Simulation summary

Compound; Theory; Remark; Result
Ni(001)/KBr(001) interface; r²SCAN+rVV10 with HSE06 band edges; -; n-type Schottky barrier 1.89 eV
Sc3CoC4 on CdZnTe2(110); r²SCAN with HSE06 band edges; this method failed its lab check; "n-type Schottky barrier 0.03 eV; p-type Schottky barrier 1.45 eV"
Cmcm Zr3AlN(021)/Fm-3m MgS(100) stack; r²SCAN+rVV10 with HSE06 band edges; this method failed a lab check: a barrier's change between two metals on one substrate; "n-type Schottky barrier 0.42 eV; p-type Schottky barrier 3.41 eV"
Ga2AsSb(001) contacted by In; r²SCAN with HSE06 band edges; "this method failed a lab check: a barrier's change between two contacts on one III–V crystal; this method failed a lab check: a barrier's change between two nitrides or other such compounds on Si or Ge"; "n-type Schottky barrier 0.27 eV; p-type Schottky barrier 0.14 eV"